DFT results

Formula, Case, Method, Remark, Result
amorphous In-Zn oxide (In:Zn = 1:5), "O atom (neighbours Zn at 1.97 Å (which has 4 O), Zn at 1.98 Å (4 O), Zn at 2.09 Å (4 O), In at 2.10 Å (6 O)), defect-free, quenched sample 6, 1 eV broadening, energy scale calibrated to ZnO's measured peak", r²SCAN with a full core hole, not checked against measurements; a learned potential made the glass, O K-edge absorption cross section at the 1st of 4 peaks 0.90 Mb; absolute height of the 2nd of 4 peaks in the oxygen K-edge absorption spectrum 1.10 Mb; absolute height of the 3rd of 4 oxygen K-edge absorption peaks 0.35 Mb; photoabsorption cross-section σ at O K-edge peak 4 of 4 0.45 Mb
amorphous In-Ga oxide (In:Ga = 2:1), "O atom (neighbours Ga at 1.84 Å (which has 4 O), In at 2.14 Å (5 O), In at 2.15 Å (6 O)), defect-free, quenched sample 6, 1 eV broadening, energy scale calibrated to ZnO's measured peak", r²SCAN with half a core hole, not checked against measurements; a learned potential made the glass, O K-edge absorption cross section at the 1st of 4 peaks 1.00 Mb; absolute height of the 2nd of 4 peaks in the oxygen K-edge absorption spectrum 0.90 Mb; absolute height of the 3rd of 4 oxygen K-edge absorption peaks 0.92 Mb; photoabsorption cross-section σ at O K-edge peak 4 of 4 0.45 Mb
amorphous ternary oxide containing indium and zinc in a mole ratio of 2 to 1, "O atom (neighbours Zn at 1.90 Å (which has 4 O), In at 2.18 Å (5 O), In at 2.22 Å (6 O), In at 2.40 Å (6 O)), defect-free, melt-quenched sample 7, broadened by 1 eV, energy scale aligned to the experimental peak of ZnO", LAK with a full core hole on r²SCAN geometries, not checked against measurements; a learned potential made the glass, O K-edge absorption cross section at the 1st of 4 peaks 0.97 Mb; absolute height of the 2nd of 4 peaks in the oxygen K-edge absorption spectrum 0.83 Mb; absolute height of the 3rd of 4 oxygen K-edge absorption peaks 0.44 Mb; photoabsorption cross-section σ at O K-edge peak 4 of 4 0.35 Mb
a-In–Ga–Zn–O with cation ratio In:Ga:Zn = 1:4:1, "O atom (of a hydroxyl; neighbours Ga at 1.87 Å (which has 5 O), Ga at 1.98 Å (5 O); H at 0.964 Å; 0.96 Å from the defect) at interstitial H (charge +1; as a hydroxyl; nearest metals Ga at 2.5 Å, Ga at 2.5 Å, Ga at 2.8 Å, Ga at 2.8 Å and In at 3.0 Å), 1 eV broadening, energies calibrated against the measured ZnO peak", r²SCAN with a full core hole, not checked against measurements; a learned potential made the glass, O K-edge absorption cross section at the 1st of 2 peaks 1.59 Mb; absolute height of the 2nd of 2 peaks in the oxygen K-edge absorption spectrum 0.53 Mb